At the scalar-relativistic CCSD(T) level, the Sr + La system (two neutral atoms in free space) (lowest electronic state found, unrestricted calculation) (remark: unlike r2SCAN's) shows an excess of α over β electrons at an interatomic distance of 1.5 Å of 3 and an excess of α over β electrons at an interatomic distance of 2.2 Å of 1.

According to scalar-relativistic r²SCAN, the Ti + Tl system (two neutral atoms in free space) (lowest electronic state found, unrestricted calculation) (remark: spin-contaminated, so the true ground state's may differ) has an excess of α over β electrons at an interatomic distance of 1.8 Å of 3.

At the scalar-relativistic r²SCAN level, the Ru + Ir system (two neutral atoms in free space) (lowest electronic state found, unrestricted calculation) (remark: spin-contaminated, so the true ground state's may differ) shows an excess of α over β electrons at an interatomic distance of 1.8 Å of 1.

At the scalar-relativistic r²SCAN level, the B + Mn system (two neutral atoms in free space) (lowest electronic state found, unrestricted calculation) shows an excess of α over β electrons at an interatomic distance of 0.1 Å of 0.00, an excess of α over β electrons at an interatomic distance of 0.125 Å of 0.00, an excess of α over β electrons at an interatomic distance of 0.15 Å of 0.00, an excess of α over β electrons at an interatomic distance of 0.2 Å of 0.00, an excess of α over β electrons at an interatomic distance of 0.25 Å of 0.00 and an excess of α over β electrons at an interatomic distance of 0.3 Å of 0.00.

According to scalar-relativistic r²SCAN, the N + Cs system (two neutral atoms in free space) (lowest electronic state found, unrestricted calculation) has an excess of α over β electrons at an interatomic distance of 0.2 Å of 2, an excess of α over β electrons at an interatomic distance of 0.25 Å of 2, an excess of α over β electrons at an interatomic distance of 0.3 Å of 0.00, an excess of α over β electrons at an interatomic distance of 0.35 Å of 0.00, an excess of α over β electrons at an interatomic distance of 0.4 Å of 0.00 and an excess of α over β electrons at an interatomic distance of 0.45 Å of 0.00.

At the scalar-relativistic Hartree-Fock level, an isolated pair of neutral N and Lu atoms (lowest electronic state found, spin-unrestricted) (remark: unlike r2SCAN's) shows an excess of α over β electrons at an interatomic distance of 0.2 Å of 2, an excess of α over β electrons at an interatomic distance of 0.25 Å of 2, an excess of α over β electrons at an interatomic distance of 0.3 Å of 2, an excess of α over β electrons at an interatomic distance of 0.35 Å of 2, an excess of α over β electrons at an interatomic distance of 0.4 Å of 2 and an excess of α over β electrons at an interatomic distance of 0.45 Å of 2.

At the scalar-relativistic r²SCAN level, the Sc + W system (two neutral atoms in free space) (lowest electronic state found, unrestricted calculation) (remark: spin-contaminated, so the true ground state's may differ) shows an excess of α over β electrons at an interatomic distance of 1.6 Å of 1 and an excess of α over β electrons at an interatomic distance of 2 Å of 3.

According to scalar-relativistic PBE0, the Be + Hf system (two neutral atoms in free space) (lowest electronic state found, unrestricted calculation) (remark: unlike r2SCAN's) has an excess of α over β electrons at an interatomic distance of 2 Å of 4.

According to scalar-relativistic r²SCAN, the Cu + Ag system (two neutral atoms in free space) (lowest electronic state found, unrestricted calculation) has an excess of α over β electrons at an interatomic distance of 0.8 Å of 0.00, an excess of α over β electrons at an interatomic distance of 0.9 Å of 0.00, an excess of α over β electrons at an interatomic distance of 1 Å of 2, an excess of α over β electrons at an interatomic distance of 1.1 Å of 0.00, an excess of α over β electrons at an interatomic distance of 1.2 Å of 0.00 and an excess of α over β electrons at an interatomic distance of 1.3 Å of 0.00.

According to scalar-relativistic r²SCAN, the P + Br system (two neutral atoms in free space) (lowest electronic state found, unrestricted calculation) has an excess of α over β electrons at an interatomic distance of 0.2 Å of 0.00, an excess of α over β electrons at an interatomic distance of 0.25 Å of 4, an excess of α over β electrons at an interatomic distance of 0.3 Å of 4, an excess of α over β electrons at an interatomic distance of 0.35 Å of 4, an excess of α over β electrons at an interatomic distance of 0.4 Å of 4 and an excess of α over β electrons at an interatomic distance of 0.45 Å of 4.

According to scalar-relativistic CCSD(T), an isolated pair of neutral H and V atoms (lowest electronic state found, spin-unrestricted) (remark: unlike r2SCAN's) has an excess of α over β electrons at an interatomic distance of 0.45 Å of 2, an excess of α over β electrons at an interatomic distance of 0.5 Å of 2, an excess of α over β electrons at an interatomic distance of 0.6 Å of 2, an excess of α over β electrons at an interatomic distance of 0.7 Å of 2 and an excess of α over β electrons at an interatomic distance of 0.8 Å of 2.

According to scalar-relativistic r²SCAN, the Al + Hg system (two neutral atoms in free space) (lowest electronic state found, unrestricted calculation) has an excess of α over β electrons at an interatomic distance of 1.2 Å of 3, an excess of α over β electrons at an interatomic distance of 1.3 Å of 1, an excess of α over β electrons at an interatomic distance of 1.4 Å of 1, an excess of α over β electrons at an interatomic distance of 1.5 Å of 1, an excess of α over β electrons at an interatomic distance of 1.6 Å of 1 and an excess of α over β electrons at an interatomic distance of 1.8 Å of 1.

According to scalar-relativistic r²SCAN, an isolated pair of neutral I and Xe atoms (lowest electronic state found, spin-unrestricted) has an excess of α over β electrons at an interatomic distance of 0.35 Å of 1, an excess of α over β electrons at an interatomic distance of 0.4 Å of 1, an excess of α over β electrons at an interatomic distance of 0.45 Å of 1, an excess of α over β electrons at an interatomic distance of 0.5 Å of 1, an excess of α over β electrons at an interatomic distance of 0.7 Å of 1 and an excess of α over β electrons at an interatomic distance of 0.8 Å of 5.

At the scalar-relativistic r²SCAN level, an isolated pair of neutral Sb atoms (lowest electronic state found, spin-unrestricted) shows an excess of α over β electrons at an interatomic distance of 2.4 Å of 0.00.

At the scalar-relativistic r²SCAN level, an isolated pair of neutral Co and Y atoms (lowest electronic state found, spin-unrestricted) shows an excess of α over β electrons at an interatomic distance of 1.2 Å of 0.00, an excess of α over β electrons at an interatomic distance of 1.3 Å of 0.00, an excess of α over β electrons at an interatomic distance of 1.5 Å of 0.00, an excess of α over β electrons at an interatomic distance of 1.6 Å of 0.00, an excess of α over β electrons at an interatomic distance of 1.8 Å of 0.00 and an excess of α over β electrons at an interatomic distance of 2 Å of 0.00.

At the scalar-relativistic LDA level, the Al + Cs system (two neutral atoms in free space) (lowest electronic state found, unrestricted calculation) (remark: unlike r2SCAN's) shows an excess of α over β electrons at an interatomic distance of 0.5 Å of 2, an excess of α over β electrons at an interatomic distance of 0.8 Å of 2, an excess of α over β electrons at an interatomic distance of 0.9 Å of 2 and an excess of α over β electrons at an interatomic distance of 1 Å of 2.